Calculated properties

| Compound | Symmetry | Theory | Remark | Result |
|---|---|---|---|---|
| Co3Ga6Ni2Rh | I4/mmm, #139 | DFT (r2SCAN) | doubtful | wavenumber of the lowest-lying optical phonon at the Brillouin zone centre (negative if imaginary) 102.8 1/cm |
| Mg2Pb2Zn3S7 | Cm | MACE-MPA-0 (machine-learned potential) | without LO-TO splitting | maximum zone-center phonon frequency (no LO-TO splitting) 325 1/cm |